Relaxed structures from a DFT study of the aqueous cleavage of the Si-N bond of SiF3-NHSiH3 (a cluster model of silicon nitride) by HF2⁻; 4 further explicit waters

They can include metastable forms and fragments. Learned potentials proposed many of the starting structures.

The reactants' complex (5 F, 13 H, 1 N, 4 O and 2 Si atoms, charge -1, singlet), relaxed in B3LYP-D4 in a continuum of water:
25
pbc="F F F"
F -1.192 2.706 -2.542
Si -0.559 2.06 -1.23
F -1.51 2.588 -0.055
F 0.836 2.782 -0.971
N -0.398 0.413 -1.34
Si -1.42 -0.783 -2.096
F 1.923 -0.438 -0.02
F 3.639 0.041 -1.565
O -1.563 -1.927 2.004
O -1.273 0.828 2.453
O 0.614 -2.706 0.398
O 1.395 1.203 1.988
H 0.438 0.042 -0.846
H -2.116 -1.617 -1.09
H -0.601 -1.662 -2.963
H -2.422 -0.05 -2.905
H 2.907 -0.167 -0.904
H -1.462 -0.957 2.133
H -0.797 -2.19 1.448
H -0.316 1.009 2.275
H -1.746 1.352 1.789
H 1.169 -1.901 0.254
H 1.19 -3.33 0.863
H 1.622 2.096 1.687
H 1.641 0.608 1.236

The products' complex (5 F, 13 H, 1 N, 4 O and 2 Si atoms, charge -1, singlet), relaxed in B3LYP-D4 in a continuum of water:
25
pbc="F F F"
F -0.042 1.062 0.934
Si 0.295 -0.042 2.259
F -0.819 -1.153 1.539
F -0.997 0.696 3.096
N -1.804 -0.321 -0.889
Si -2.43 1.391 -0.761
F 1.392 1.089 2.913
F 0.52 -1.099 3.578
O 1.403 -2.411 -0.77
O 1.594 1.682 -1.101
O 0.477 -0.477 -2.471
O 1.571 -0.805 1.329
H 0.93 0.318 -2.103
H -3.536 1.453 -1.739
H -1.34 2.3 -1.144
H -2.922 1.582 0.613
H -2.523 -0.983 -1.207
H -0.99 -0.392 -1.564
H 2.294 -2.755 -0.932
H 1.071 1.464 -0.296
H 2.513 1.497 -0.859
H -1.444 -0.668 0.028
H 0.868 -1.225 -1.955
H 2.428 -0.381 1.466
H 1.49 -1.821 0.036

An intermediate (5 F, 13 H, 1 N, 4 O and 2 Si atoms, charge -1, singlet), relaxed in B3LYP-D4 in a continuum of water:
25
pbc="F F F"
F -0.562 2.705 -1.75
Si -1.476 1.346 -1.669
F -1.018 0.946 -3.259
F -3.023 1.542 -2.175
N -0.832 -0.151 -1.09
Si -0.495 -1.55 -2.077
F -1.97 1.806 -0.089
F 1.821 2.203 1.421
O -0.664 1.308 2.282
O 1.904 0.477 -0.234
O 2.11 -1.813 1.142
O -0.403 -1.408 2.09
H -1.042 -0.37 -0.115
H 0.721 -1.358 -2.902
H -1.619 -1.918 -2.973
H -0.256 -2.678 -1.142
H 1.867 1.462 0.69
H -1.177 1.52 1.476
H 0.223 1.679 2.098
H 2.084 -0.373 0.26
H 0.988 0.356 -0.581
H 2.744 -1.776 1.874
H 1.216 -1.727 1.566
H -0.504 -0.428 2.213
H -0.639 -1.799 2.945

An intermediate (5 F, 13 H, 1 N, 4 O and 2 Si atoms, charge -1, singlet), relaxed in B3LYP-D4 in a continuum of water:
25
pbc="F F F"
F -0.642 -1.56 1.918
Si -0.819 -1.959 0.28
F -0.243 -3.525 0.54
F -2.413 -2.44 0.517
N 1.049 -1.416 -0.004
Si 1.991 -0.777 1.386
F -0.926 -2.188 -1.384
F -1.19 1.094 -2.037
O -1.172 3.291 -0.601
O 1.362 0.566 -2.135
O -1.342 -0.239 0.01
O -1.296 1.795 1.679
H 1.107 -0.729 -0.785
H 3.342 -0.45 0.869
H 2.099 -1.821 2.421
H 1.342 0.452 1.876
H 1.527 -2.248 -0.372
H -1.157 2.505 -1.212
H -0.333 3.75 -0.755
H 1.569 0.113 -2.966
H 0.397 0.797 -2.197
H -0.461 1.844 2.169
H -1.302 0.443 0.745
H -1.29 0.261 -0.897
H -1.2 2.444 0.935

An intermediate (5 F, 13 H, 1 N, 4 O and 2 Si atoms, charge -1, singlet), relaxed in B3LYP-D4 in a continuum of water:
25
pbc="F F F"
F -0.724 1.498 0.935
Si 0.804 1.547 0.191
F 2.327 1.481 -0.556
F 1.139 3.055 0.857
N 0.392 -0.194 -0.648
Si 1.758 -1.169 -1.291
F 0.124 2.273 -1.198
F 0.321 -0.863 2.989
O -2.923 0.04 0.159
O 1.45 0.681 1.602
O -2.132 1.012 -2.392
O -1.233 -2.029 1.113
H -0.274 -0.021 -1.413
H 2.788 -1.308 -0.245
H 2.269 -0.525 -2.514
H 1.206 -2.504 -1.624
H -0.148 -0.779 0.013
H -2.505 -0.817 0.38
H -2.271 0.679 0.508
H 2.404 0.519 1.584
H 0.834 -0.16 2.36
H -1.446 1.627 -2.074
H -2.495 0.619 -1.568
H -0.959 -2.943 0.951
H -0.704 -1.721 1.883

An intermediate (5 F, 13 H, 1 N, 4 O and 2 Si atoms, charge -1, singlet), relaxed in B3LYP-D4 in a continuum of water:
25
pbc="F F F"
F 2.914 0.337 -2.179
Si 1.54 0.795 -1.442
F 0.7 -0.422 -2.255
F 0.585 1.917 -2.129
N 1.066 0.076 0.155
Si 2.325 -0.089 1.451
F 2.374 1.991 -0.604
F -0.73 1.577 1.168
O -2.029 -0.98 -1.757
O -2.686 1.379 -0.527
O -0.764 -2.194 0.339
O -1.489 -0.592 2.563
H -2.302 -0.122 -1.341
H 2.374 1.176 2.205
H 3.615 -0.401 0.805
H 1.875 -1.207 2.303
H -0.651 -3.147 0.207
H -1.253 0.258 2.124
H -1.161 -0.78 -2.153
H -2.633 2.128 -1.139
H 0.562 -0.826 0.051
H 0.298 0.746 0.576
H -1.315 -1.874 -0.421
H -1.278 -1.259 1.879
H -1.939 1.513 0.12

An intermediate (5 F, 13 H, 1 N, 4 O and 2 Si atoms, charge -1, singlet), relaxed in B3LYP-D4 in a continuum of water:
25
pbc="F F F"
F 1.709 0.289 -2.188
Si 1.651 -0.555 -0.729
F 1.501 -1.497 0.677
F 2.981 -1.412 -1.159
N 1.756 0.889 0.214
Si 2.049 0.979 1.929
F -2.038 1.615 -2.364
F -1.205 -0.42 -3.089
O -2.241 -0.202 1.693
O -1.114 1.792 0.224
O 0.153 -1.235 -1.249
O -1.49 -2.359 0.298
H -3.199 -0.058 1.714
H 3.244 0.212 2.363
H 0.881 0.503 2.708
H 2.275 2.412 2.247
H -1.671 0.699 -2.713
H 2.002 1.729 -0.311
H -1.874 0.55 1.157
H -1.441 1.761 -0.7
H -0.174 1.52 0.169
H -0.477 -1.739 -0.591
H -0.388 -0.879 -2.073
H -1.81 -1.603 0.869
H -1.078 -2.992 0.907

An intermediate (5 F, 13 H, 1 N, 4 O and 2 Si atoms, charge -1, singlet), relaxed in B3LYP-D4 in a continuum of water:
25
pbc="F F F"
F 1.595 0.543 -2.193
Si 1.658 -0.489 -0.83
F 1.769 -1.529 0.53
F 3.124 -1.041 -1.339
N 1.566 0.893 0.251
Si 2.004 0.827 1.943
F -1.915 1.611 -2.078
F -1.36 -0.312 -3.234
O -2.324 -0.129 1.576
O -1.085 1.628 0.226
O 0.307 -1.335 -1.328
O -1.46 -2.383 0.426
H -3.286 -0.08 1.462
H 3.332 0.217 2.199
H 0.979 0.103 2.729
H 2.05 2.235 2.421
H -1.622 0.569 -2.723
H 1.814 1.775 -0.202
H -1.619 0.924 0.77
H -1.431 1.62 -0.757
H -0.112 1.334 0.228
H -0.771 -2.044 -0.204
H -0.181 -0.972 -2.098
H -2.048 -1.006 1.185
H -0.982 -2.959 1.042

An intermediate (5 F, 13 H, 1 N, 4 O and 2 Si atoms, charge -1, singlet), relaxed in B3LYP-D4 in a continuum of water:
25
pbc="F F F"
F 2.135 0.619 -2.375
Si 0.722 0.878 -1.527
F -0.063 -0.235 -2.427
F 0.653 2.429 -2.044
N -1.031 1.216 -0.678
Si -2.269 2.122 -1.634
F -2.192 -1.283 0.012
F -1.131 -1.782 1.991
O 0.114 0.531 2.208
O 1.417 0.491 -0.097
O 2.952 -1.769 0.234
O 1.035 -3.374 1.536
H -0.883 1.711 0.212
H -3.598 1.761 -1.095
H -2.146 1.712 -3.045
H -2.001 3.561 -1.452
H -1.427 0.295 -0.402
H -0.346 -0.347 2.229
H 0.727 0.522 2.959
H 0.917 0.528 0.769
H 1.705 -2.806 1.096
H 2.469 -0.922 0.09
H 3.692 -1.539 0.816
H -1.713 -1.536 0.931
H 0.265 -2.786 1.694

An intermediate (5 F, 13 H, 1 N, 4 O and 2 Si atoms, charge -1, singlet), relaxed in B3LYP-D4 in a continuum of water:
25
pbc="F F F"
F 1.409 0.833 -0.821
Si 1.045 0.128 0.67
F 2.11 1.182 1.459
F 0.614 -0.601 2.128
N -0.359 1.455 0.966
Si -0.819 2.518 -0.41
F -1.941 -2.119 0.839
F 2.928 -1.914 -1.728
O 0.382 -1.789 -2.618
O -0.205 -0.867 -0.17
O 2.324 -1.074 0.394
O -2.807 0.122 1.878
H -0.061 2.037 1.758
H -1.204 1.677 -1.557
H -1.986 3.313 0.04
H 0.308 3.42 -0.712
H 1.352 -1.866 -2.468
H -1.215 0.97 1.307
H -0.024 -1.177 -1.099
H 0.285 -1.113 -3.307
H -0.982 -1.475 0.315
H 2.657 -1.525 -0.755
H 2.321 -1.797 1.038
H -3.562 0.429 1.355
H -2.572 -0.766 1.497
